- SiF4* on the Ni-terminated δ-Ni2Si(100) surface (axes b < a < c): detailed balance with unit sticking on rev-vdW-DF2 (remark: this method missed its lab check on binding energies) log10 of the desorption rate constant in s⁻¹ (200 °C) 12.6, log10 of the desorption rate constant in s⁻¹ (300 °C) 12.9, log10 of the desorption rate constant in s⁻¹ (400 °C) 13.0
- atomic Cl adsorbed on N-terminated ε-TaN(10-11): detailed balance with unit sticking on r2SCAN+rVV10//rev-vdW-DF2 (remark: the same calculation in rev-vdW-DF2 missed its lab check on binding energies) log10 of the desorption rate constant in s⁻¹ (200 °C) -38.0, log10 of the desorption rate constant in s⁻¹ (300 °C) -28.9, log10 of the desorption rate constant in s⁻¹ (400 °C) -22.5
- MoOI adsorbed on Mo(321): detailed balance with unit sticking on optB88-vdW//rev-vdW-DF2 (remark: the same calculation in rev-vdW-DF2 missed its lab check on binding energies) log10 of the desorption rate constant in s⁻¹ (200 °C) -59.0, log10 of the desorption rate constant in s⁻¹ (300 °C) -45.5, log10 of the desorption rate constant in s⁻¹ (400 °C) -36.1
- surface-bound Al(CH3)I2 on aluminum-terminated θ-CuAl2(001): detailed balance with unit sticking on optB88-vdW//rev-vdW-DF2 (remark: the same calculation in rev-vdW-DF2 missed its lab check on binding energies) log10 of the desorption rate constant in s⁻¹ (200 °C) -3.5, log10 of the desorption rate constant in s⁻¹ (300 °C) 0.1, log10 of the desorption rate constant in s⁻¹ (400 °C) 2.6